Calculated properties

Formula	Symmetry	Functional	Remark	Enthalpy of formation [eV atom⁻¹]	expt.
Nb3CN2	Pmmn	WC	doubtful: it includes the strain energy of another functional's geometry	-1.16	-
NbTi3O8	C2/m	rev-vdW-DF2	doubtful: it includes the strain energy of another functional's geometry	-3.08	-
Mn2AsBr	P3m1	LDA	doubtful: it relaxed to a cell whose proportions differ from the given one's by over 8%	0.02	-
AuCuSn2	P-6m2	PBE	-	-0.11	-
WMn2Al	Fm-3m	r²SCAN	doubtful	-0.10	-
TiSSe	P3m1	LDA	doubtful: it includes the strain energy of another functional's geometry	-1.39	-
InAlN2	Cm	PET-OMAD-S (machine-learned potential)	-	-0.70	-
WTaS3Te	P3m1	LDA	doubtful: it includes the strain energy of another functional's geometry	-0.86	-
BaSrCd4Sb4	P2/m	LDA	doubtful: it includes the strain energy of another functional's geometry	-0.48	-
AlB2N3	P-6m2	LDA	doubtful: it includes the strain energy of another functional's geometry	-0.82	-
CuNiSb2	P-3m1	PET-OMat-S (machine-learned potential)	-	-0.15	-
HfSiO4	Pmma	PBE	-	-3.04	HfSiO4 (hafnon (zircon structure), I41/amd): formation enthalpy = -2050.6 kJ/mol (298 K, drop solution calorimetry)
NbSi2	Cmcm	SevenNet-l3i5 (machine-learned potential)	-	-0.49	NbSi2 (hexagonal, P6222): formation enthalpy = -138.1 kJ/mol (298 K)
ZrSnGe3SiN8	Pm	optB88-vdW	-	-0.39	-
SbTe3	R3m	PBEsol+SOC	doubtful: it includes the strain energy of another functional's geometry	0.05	-
ZnLa2TiO6	R-3	MACE-MPA-0 (machine-learned potential)	-	-3.13	-
K2Hg3Si2S8	C2	PBEsol	-	-0.70	-
MgGeSi2P4	I-4	PBE	-	-0.16	-
BaMgCd4Sb4	P2/m	LDA	doubtful: it includes the strain energy of another functional's geometry	-0.27	-
Cu2MnGaTe4	I-4	PBEsol	-	-0.11	-
TiTaC	R3m	RPBE	-	-0.63	-
TaWS2Se2	P-6m2	PBE+D3(BJ)	-	-0.84	-
Sc3C2I	P-3m1	PBEsol	-	-0.79	-
CoPt2NiAl4	Amm2	PBE	doubtful: it includes the strain energy of another functional's geometry	-0.77	-
HfZr3S8	P-43m	PBE	doubtful: it includes the strain energy of another functional's geometry	-1.35	-
In2MgHfSe4	P-3m1	PBEsol	-	-0.68	-
ZrGe3O8	C2/m	MACE-MPA-0 (machine-learned potential)	-	-2.14	-
CoPd	P-6m2	r²SCAN+rVV10	-	0.09	-
MgCd2HgTe4	Cm	LDA	doubtful: it includes the strain energy of another functional's geometry	-0.39	-
Ni3Cu3Sb2	P-4m2	r²SCAN	-	0.02	-
Ru4Ge3C	R3	r²SCAN	doubtful: it includes the strain energy of another functional's geometry	0.04	-
Na2VFeO4	C2	PBE+U	-	-2.07	-